DFT results

ωB97X-D3(BJ) predicts that an intermediate of the gas-phase ligand exchange RuCl4 + BH3 → RuHCl3 + BH2Cl (singlet, with both the old and the new bonds) has a Ru–B bond length (additional bond between the reactants) of 2.04 angstrom, a bond order (Mayer) of the additional Ru···B bonding interaction between the reactants of 0.65, a Ru–H bond length (additional bond between the reactants) of 1.67 angstrom, a bond order (Mayer) of the additional Ru···H bonding interaction between the reactants of 0.42 and a Hirshfeld partial charge summed over the first reactant's atoms of -0.09 e. r2SCAN meta-GGA predicts that the Ru_Cu-B_i pair in copper (Cu) [Fm3̄m] (108 atoms in the defect-free supercell) has a Ru–B distance in the lowest-energy configuration found of 1.91 angstrom.